Task: estimate the HSE06 result for SnSi5C6 in P1.
Answer: calculated bandgap energy 1.0 eV